Simulation summary

formula & symmetry & system & functional & remark & result \\
\hline
hexacoordinate site on the (100) face of ScF3 & - & reaction Sc(HCOO)3* → Sc vacancy + Sc(HCOO)3(g) at a top Sc atom (originally bonded to 6 F), lateral cell area of 1.62 nm² & ωB97M-V//r²SCAN+rVV10 & not checked against measurements; a state may be metastable; includes a rearrangement of the surface; the vacancy's form may be peculiar to r2SCAN+rVV10 & E_des of the etch product 5.08 eV \\
alpha-aluminum oxide & - & defect pair of a La substitutional on Al and a Ca substitutional on Al, charge 0, spin 1/2, about C1 symmetry, nucleus: O with 2 Al at 1.87 to 1.92 Å, 1 O at 2.14 Å, 1 La at 2.18 Å and 1 Ca at 2.24 Å, 2.14 Å from the atom with the most spin & HSE06 & - & p-orbital spin population in the atom's PAW sphere 0.361 electrons \\
hafnia & #29 & defect pair of a Sc substitutional on Hf and a C substitutional on O, charge +3, at a 3-fold site of O, C1 symmetry, local vibrational mode: the 2nd highest of 3, an asymmetric O-C-O stretch & PBEsol at r²SCAN's lattice & its lab check passed, but had no case like this & ν_harm 1164 1/cm \\
wurtzite ZnO & P63mc & Cr on Zn's site, charge +2, 2 unpaired electrons, no free-carrier scattering, 1e20 defects/cm³, 300 K, relaxation-time approximation & r²SCAN + T-matrix and Boltzmann transport & this method missed its lab check on dopants that give free carriers; the defect's scattering is probably a little low; leaves out scattering by the defect's spin or reorientation & frequency up to which the spectral thermal conductivity integrates to 50% of κ_lat 1.9 THz; phonon mean free path at 50% cumulative thermal conductivity 130 nm \\